Q: What does r2SCAN meta-GGA give for tetragonal NiCuAl2 [P4/mmm, No. 123]?
A: The total solar absorptance of a smooth, flat surface is 37 %, the −ε1/ε2 at 350 nm is 0.28, the power reflection coefficient at 350 nm is 48 %, the T_vis (daylight, 10 nm thick film) is 18 %, the polarization contrast in reflectance at 350 nm is 10 points and the median-to-maximum ratio of the plasma frequencies along the three principal axes is 1.

Q: What does r2SCAN meta-GGA give for tetragonal Pd6As [P4/mmm, No. 123]?
A: The total solar absorptance of a smooth, flat surface is 36 %, the −ε1/ε2 at 532 nm is 0.20, the power reflection coefficient at 532 nm is 55 %, the T_vis (daylight, 10 nm thick film) is 26 % and the polarization contrast in reflectance at 532 nm is 3 points.

Q: What does r2SCAN meta-GGA give for hexagonal LiSr2Ge3 [P6/mmm, No. 191]?
A: The total solar absorptance of a smooth, flat surface is 61 %, the −ε1/ε2 at 250 nm is 0.24, the power reflection coefficient at 250 nm is 43 %, the T_vis (daylight, 10 nm thick film) is 33 %, the polarization contrast in reflectance at 250 nm is 22 points and the median-to-maximum ratio of the plasma frequencies along the three principal axes is 0.46.

Q: What does r2SCAN meta-GGA give for tetragonal MgAl2 [I4_1/amd, No. 141]?
A: The total solar absorptance of a smooth, flat surface is 13 %, the −ε1/ε2 at 300 nm is 4.12, the power reflection coefficient at 300 nm is 88 % and the T_vis (daylight, 10 nm thick film) is 10 %.

Q: What does r2SCAN meta-GGA give for orthorhombic Mo2BC (molybdenum borocarbide) [Cmcm, No. 63]?
A: The total solar absorptance of a smooth, flat surface is 38 %, the −ε1/ε2 at 633 nm is 0.00, the power reflection coefficient at 633 nm is 63 %, the T_vis (daylight, 10 nm thick film) is 12 % and the polarization contrast in reflectance at 633 nm is 13 points.

Task: estimate the r2SCAN meta-GGA result for orthorhombic Ca4Ga3Si5 [Pmm2, No. 25].
Answer: total solar absorptance of a smooth, flat surface 50 %, −ε1/ε2 at 555 nm 0.00, power reflection coefficient at 555 nm 31 %, T_vis (daylight, 10 nm thick film) 50 %, polarization contrast in reflectance at 555 nm 12 points and median-to-maximum ratio of the plasma frequencies along the three principal axes 0.75

Q: What does r2SCAN meta-GGA give for cubic CaMgZn4 [F-43m, No. 216]?
A: The total solar absorptance of a smooth, flat surface is 24 %, the −ε1/ε2 at 300 nm is 1.32, the power reflection coefficient at 300 nm is 66 %, the T_vis (daylight, 10 nm thick film) is 14 % and the polarization contrast in reflectance at 300 nm is 0 points.

Task: estimate the r2SCAN meta-GGA result for Li2PtAl [F-43m].
Answer: total solar absorptance of a smooth, flat surface 20 %, −ε1/ε2 at 633 nm 2.46, power reflection coefficient at 633 nm 84 %, T_vis (daylight, 10 nm thick film) 42 %, polarization contrast in reflectance at 633 nm 0 points and median-to-maximum ratio of the plasma frequencies along the three principal axes 1